Computed values

crystal  space group  system  functional  largest phase-matched effective d at 10600 nm [pm/V]  phase-matched d²/n³ at 10600 nm [pm²/V²]  powder's d at 10600 nm [pm/V]  largest d for like polarisations at 10600 nm [pm/V]
zirconium rhodium arsenide ZrRhAs  #216  wavelength: 10600  at 10600 nm, r2SCAN carried to HSE06's gap by Miller's rule  0.00  0.00  66.02  90.20